DFT results

rutile TiO2 with 1 P for Ti and 1 N for O in 16 formula units, lowest arrangement found, stress-free, space group Cm
functional: PBEsol
remark: not checked against measurements; the rutile cell is partly reconstructed; the rutile cell can't hold a distortion that may lower it
softest optical mode frequency at Γ (48 atoms per cell, LO-TO splitting not included): 73 cm-1
highest optic-mode wavenumber at the Brillouin-zone centre (cell of 48 atoms, LO–TO splitting omitted): 1117 cm-1

h-BN [P63/mmc], Al on B's site next to Al on B's site, at the measured lattice, charge +1, spin 1/2, about C2 symmetry, nucleus: B with 3 N at 1.43 to 1.47 Å, 3.89 Å from the atom with the most spin, mean of 2 alike
functional: HSE06
remark: in a test radical the isotropic part was over 25% off the all-electron value
A(¹¹B) principal value (smallest in magnitude): 0.42 MHz
principal ¹¹B hyperfine coupling constant with the second-largest absolute value: 0.89 MHz
¹¹B hyperfine tensor eigenvalue of largest magnitude: 4.92 MHz
core polarisation term of the ¹¹B isotropic HFCC: -0.38 MHz

α-cristobalite SiO2(101) with 4.9 Q3 silanols (single Si-OH) per nm², reaction O-W(NtBu)2(NMe2)* + OH → O-W(NtBu)2(OH)* + NMe2 (ligand's substitution by a radical; following O-H* + W(NtBu)2(NMe2)2 → O-W(NtBu)2(NMe2)* + HNMe2; the grafted W is bonded to one O of the surface), 1.63 nm² cell
functional: ωB97M-V//r2SCAN+rVV10
remark: not checked against measurements; the surface has already gained unpaired spins
binding energy before reaction (negative if bound): -1.78 eV

Os2Al3 [I4/mmm], freestanding [100]-oriented nanowire, 1.5 nm in diameter,, 40 atoms per repeat, as Al24Os16
functional: RPBE on rescaled r2SCAN geometries
remark: not checked against measurements
excess energy with respect to bulk at 0 K: 0.478 eV atom⁻¹
energy relative to bulk, normalised to the nominal surface area (T = 0 K): 2.05 J/m^2

monolayer of NbOI2-structured NbOClI with its Cl above and its I below, relaxed from a polar start
functional: LDA
remark: not checked against measurements; it has no polar well
theoretical energy gap: 0.6 eV

Pd diffusion along the coincidence interface of Cu(111) with Ti-terminated TiN(111), matched at 4:3 surface cells, rotated by 30°, TiN strained by -2.4% and -2.4%
functional: RPBE
remark: the same calculation in r2SCAN missed its lab check; an idealized interface; may depend on the cell's width
Pd interstitial(cy) energy relative to the Pd ground-state configuration there: 2.59 eV

gas-phase dissociative ionization e⁻ + Si(NMe2) → Si + NMe2⁺ (rearranged) + 2 e⁻
functional: ωB97M-V//ωB97X-D3(BJ)
remark: not checked against measurements
0 K thermochemical threshold energy: 9.69 eV

amorphous indium gallium zinc oxide with an atomic ratio of In:Ga:Zn = 3:2:1, O atom (bonded to 2 In and 1 Ga at 1.82 to 2.22 Å), defect-free, quenched sample 7
functional: r2SCAN
remark: such values missed their lab check; a learned potential made the glass; the sign means little, as η is near 1
oxygen-17 quadrupolar coupling C_Q: -4.94 MHz
electric field gradient asymmetry parameter: 0.91

Ge-doped Σ13 (320)[001] symmetric tilt grain boundary in fcc Cu, substituting on the most open Cu site, one solute atom per 0.69 nm²
functional: r2SCAN
remark: this method missed its lab check
solute segregation energy, referenced to a substitutional site in bulk Cu (negative values favour segregation): -0.20 eV

antiferrodistortive strontium titanium oxide, titanium-site rhodium, charge -1, atom: O with 1 Ti at 1.88 Å, 1 Rh at 2.00 Å and 4 Sr at 2.68 to 2.84 Å, 2.0 Å from the defect
functional: r2SCAN ΔSCF
remark: such values missed their lab check
O 1s binding energy shift with respect to the corresponding site in the pristine bulk: 0.28 eV
O 1s BE shift referenced to the mean over O sites in the pristine host: 0.28 eV
initial-state component of the oxygen 1s XPS chemical shift, referenced to the same crystallographic site in the defect-free host: 0.38 eV
final-state contribution to the O 1s core-level shift relative to the same site in the perfect crystal: -0.10 eV

sapphire (aluminium oxide), complex formed by oxygen-site fluorine and aluminum-site zirconium, charge -1, spin 1/2, about C1 symmetry, nucleus: Zr with 5 O at 2.06 to 2.37 Å and 1 F at 2.11 Å, part of the defect and with the most spin
functional: HSE06
remark: hardly checked against measurements for such a metal; the orbital term is left out, and may be large; the isotropic part lacks core polarization
Zr-91 spin-dipolar hyperfine constant A_dip (A∥ = A_iso + 2A_dip): 22.4 MHz

monoclinic hafnium dioxide [P21/c], complex formed by hafnium-site strontium and hafnium-site tungsten, charge +1, spin 1/2, about C1 symmetry, nucleus: W with 7 O at 1.80 to 2.24 Å, part of the defect, 3.87 Å from the atom with the most spin
functional: PBEsol on HSE06 geometries
remark: transition-metal guests' couplings missed their lab check; this charge is never the stable one; the PAW potential made test molecules' isotropic parts too large; the isotropic part lacks core polarization
¹⁸³W isotropic hyperfine coupling constant: -0.14 MHz